Simulation summary

compound, case, method, remark, quadrupole coupling C_Q of ¹⁷O [MHz]
non-crystalline InGaZnO₄, "O atom (bonded to 2 In and 1 Zn; 3.85 Å from the defect) at an O vacancy (charge +2; the missing O was bonded to 3 In and 1 Ga; nearest metals In at 2.1 Å, Ga at 2.3 Å, In at 2.5 Å, In at 3.0 Å and Ga at 3.3 Å)", HSE06 on r2SCAN geometries, such values missed their lab check; a learned potential made the glass; includes a lasting rearrangement of the glass, 5.62